Simulation summary

r²SCAN run on a-InGaZnO4 at a low density of 4.75 g/cm³, pristine (remark: such values missed their lab check, which had only other elements; a learned potential made the glass) finished: mean absolute ¹¹⁵In quadrupolar coupling constant C_Q averaged over 8 quenched samples = 223 MHz, average absolute indium-115 quadrupole coupling constant C_Q (smallest of 8 quenched samples) = 188 MHz, average magnitude of the ¹¹⁵In quadrupole coupling constant C_Q, highest of 8 melt-quenched structures = 266 MHz, scatter (1σ) of the mean size of the quadrupole coupling C_Q of ¹¹⁵In (over 8 quenched samples) = 23 MHz